P-type carriers in monoclinic BeGeAsP (No. 9) was studied in r2SCAN with spin–orbit coupling (remark: The undoped crystal's own electrons and holes change the coefficient by 10 μV/K or more up to 10¹⁸ per cm³ at 900 K, and the second set's often at heavier doping and lower temperature too. Those values hang on the gap, and on giving electrons and holes the same relaxation time. r2SCAN usually makes a gap too narrow. HSE06 gives these bands a gap of 1.33 eV), where its Seebeck coefficient (1e+18 cm⁻³ doping, 300 K) equals 402 μV/K, its Seebeck coefficient (1e+19 cm⁻³ doping, 300 K) equals 225 μV/K, its Seebeck coefficient (1e+20 cm⁻³ doping, 300 K) equals 106 μV/K and its Seebeck coefficient (1e+21 cm⁻³ doping, 300 K) equals 38 μV/K.
Within r2SCAN, β-WP$_2$ is found to have a ħω_p,a of 2.4 eV, an ω$_p$ (E ∥ b) of 2.0 eV and a c-axis plasma frequency of 2.6 eV.
La2YSbO7 (Imma) (at 300 K) was studied in r2SCAN, where its frequency below which phonons contribute 50% of κ$_L$ in 100 nm grains equals 75 cm^-1 and its frequency below which phonons contribute 90% of κ$_L$ in 100 nm grains equals 346 cm^-1.
orthorhombic PbAl$_2$O$_4$ (No. 40) was studied in r2SCAN, where its maximum Pockels coefficient r$_{max}$ equals 3.19 pm/V, its maximum electro-optic figure of merit n³r equals 20.9 pm/V and its maximum n³r/ε with ε along the applied field equals 1.06 pm/V.